α-AlF₃ (R-3c), yttrium substituting for aluminum by r2SCAN meta-GGA -> distance from the Y atom to its nearest neighbour, F (charge +1) 2.09 Å, displacement of the Y atom from the lattice site (charge +1) 0.08 Å, distance from the Y atom to its nearest neighbour, F (charge 0) 2.11 Å, displacement of the Y atom from the lattice site (charge 0) 0.00 Å